CdO (Pmn2$_{1}$), at the lattice parameters of SnO
functional: r2SCAN+D3(BJ)
remark: doubtful
density of states within about 0.4 eV of the Fermi level: 0.063 states/eV per atom

Mg$_{7}$V (I4/mmm), ε$_{biax}$ = +2.4% in the (110) plane, all other strains zero
functional: PBE
density of states within about 0.4 eV of the Fermi level: 0.548 states/eV per atom
largest spin moment on one atom: 2.575 μB
energy relative to the unstrained cell: 6.349 meV/atom
mean in-plane stress, positive in tension: 1.895 GPa

NbAsP (Cm), under uniaxial strain of -0.75% in the [010] direction
functional: PW91
density of states within about 0.4 eV of the Fermi level: 0.150 states/eV per atom

Hf3WO8 (Pmmm), +3% biaxial strain in the (001) plane, other dimensions held
functional: WC
remark: doubtful: the average over energy may be far from the value at the Fermi level itself, and can even change the other way
density of states within about 0.4 eV of the Fermi level: 0.414 states/eV per atom

WMoN2 (C2/m), +0.8% uniaxial strain along [010]
functional: PBEsol
density of states within about 0.4 eV of the Fermi level: 0.442 states/eV per atom
energy relative to the unstrained cell: 0.994 meV/atom
uniaxial stress, positive in tension: 4.207 GPa

NbHfO₄ (No. 7), on the lattice of HfVO4
functional: PBE
remark: doubtful: the average over energy may be far from the value at the Fermi level itself, and can even change the other way
density of states within about 0.4 eV of the Fermi level: 0.463 states/eV per atom

ordered W$_{0.5}$Mo$_{0.5}$Te$_{2}$ (P2$_{1}$/m), ε$_{biax}$ = +1.6% in the (001) plane, all other strains zero
functional: PBE+D3(BJ)
density of states within about 0.4 eV of the Fermi level: 0.344 states/eV per atom
energy relative to the unstrained cell: 7.327 meV/atom
mean in-plane stress, positive in tension: 2.888 GPa

La$_{2}$Ni$_{7}$ (R$\bar{3}$m)
functional: PBEsol
density of states within about 0.4 eV of the Fermi level: 0.917 states/eV per atom

Nb$_{3}$TiO$_{8}$ (Cmmm), under uniaxial strain of -1.5% in the [010] direction
functional: LDA
density of states within about 0.4 eV of the Fermi level: 0.549 states/eV per atom

NbWB$_{4}$ (P$\bar{6}$m2)
functional: SCAN
density of states within about 0.4 eV of the Fermi level: 0.229 states/eV per atom

Cu4SnBi10 (R3m), on the lattice of Cu4SnSb10
functional: LAK
density of states within about 0.4 eV of the Fermi level: 0.507 states/eV per atom

HfNb$_{3}$O$_{8}$ (Immm), ε$_{biax}$ = +3.6% in the (010) plane, all other strains zero
functional: r2SCAN
density of states within about 0.4 eV of the Fermi level: 0.455 states/eV per atom
energy relative to the unstrained cell: 53.88 meV/atom
mean in-plane stress, positive in tension: 18.72 GPa

CrTiMoN$_{3}$ (P3m1)
functional: PBE
remark: doubtful
density of states within about 0.4 eV of the Fermi level: 0.810 states/eV per atom

ordered Ta$_{0.5}$Nb$_{0.5}$C (P$\bar{6}$), -2% (10$\bar{1}$0) biaxial strain
functional: PBEsol
density of states within about 0.4 eV of the Fermi level: 0.589 states/eV per atom
energy relative to the unstrained cell: 10.87 meV/atom
mean in-plane stress, positive in tension: -5.006 GPa

EuBi$_{3}$ (P4/mmm)
functional: PBEsol
density of states within about 0.4 eV of the Fermi level: 1.121 states/eV per atom
largest spin moment on one atom: 6.799 μB

AuAg$_{12}$In$_{3}$ (Pmmm), under uniaxial strain of +0.8% in the [010] direction
functional: LAK
density of states within about 0.4 eV of the Fermi level: 0.274 states/eV per atom